NbCoCu (space group Imma) by r²SCAN → DOS within ~0.2 eV of EF 0.981 states/eV per atom, electron spin polarization in an energy window around EF 4.99 %, highest spin magnetic moment among all atomic sites 1.413 Bohr magnetons
Co5Cu (space group P-6m2), +3% biaxial strain in the (0001) plane, other dimensions held by PBE → DOS within ~0.2 eV of EF 0.925 states/eV per atom, electron spin polarization in an energy window around EF -64.93 %, highest spin magnetic moment among all atomic sites 1.664 Bohr magnetons, average of the two in-plane principal stresses (tension taken as positive) 12.01 GPa
La2ScNb (space group Pmm2, No. 25) by PBE → DOS within ~0.2 eV of EF 1.318 states/eV per atom
Hf4CN3 (space group I4/mmm, No. 139), 8 GPa by PBEsol → DOS within ~0.2 eV of EF 0.251 states/eV per atom
LiScFe2O4 (space group P4/mmm, No. 123) by AM05 → DOS within ~0.2 eV of EF 0.431 states/eV per atom, electron spin polarization in an energy window around EF -57.72 %, highest spin magnetic moment among all atomic sites 2.441 Bohr magnetons
RuPt (space group P4/mmm, No. 123), biaxially strained by -1.6% in the (001) plane by PBEsol → DOS within ~0.2 eV of EF 1.308 states/eV per atom, average vF 4.949 10⁵ m/s, average of the two in-plane principal stresses (tension taken as positive) -8.070 GPa
HfZr4N5 (space group C2/m) by r²SCAN → DOS within ~0.2 eV of EF 0.326 states/eV per atom
hcp Ag (space group P63/mmc) by PBEsol → DOS within ~0.2 eV of EF 0.280 states/eV per atom, free-carrier plasma energy averaged over all directions 9.084 eV, basal-plane Drude plasma energy ħω_p 9.095 eV, Drude ħω_p (c-axis component) 9.061 eV, direction-averaged ρλ 8.189 10⁻¹⁶ Ω m², basal-plane ρλ 7.943 10⁻¹⁶ Ω m² [experiment: Ag (Fm-3m): plasma energy 8.81 eV, plasma energy 9 eV, plasma energy 9.1 eV (300 K, infrared Drude fit)]
breithauptite (NiSb) by r²SCAN → DOS within ~0.2 eV of EF 0.451 states/eV per atom, average vF 6.614 10⁵ m/s
rock-salt HgTe (space group Fm-3m) by PBEsol+SOC → DOS within ~0.2 eV of EF 0.545 states/eV per atom, average vF 8.260 10⁵ m/s
WP (space group I41md) by PBEsol → DOS within ~0.2 eV of EF 0.528 states/eV per atom, average vF 4.826 10⁵ m/s, G_VRH 124.1 GPa, Young's modulus (Voigt–Reuss–Hill average) 321.4 GPa, c11 430.0 GPa, c12 205.7 GPa
WMoGeSi3 (space group Cm, No. 8), ε = +4.5% along [100], all other strain components zero by MS2 → DOS within ~0.2 eV of EF 0.158 states/eV per atom
Ta2ZrN3 (space group P-62m, No. 189) by r²SCAN → DOS within ~0.2 eV of EF 0.232 states/eV per atom
WReS2Te2 (space group P-6m2, No. 187) by PBEsol → DOS within ~0.2 eV of EF 0.381 states/eV per atom
LaTiO2S (space group P4/mmm, No. 123), 8 GPa by PBEsol → DOS within ~0.2 eV of EF 0.357 states/eV per atom
V2Ta3C5 (space group C2/m, No. 12) by LDA (VWN) → DOS within ~0.2 eV of EF 0.483 states/eV per atom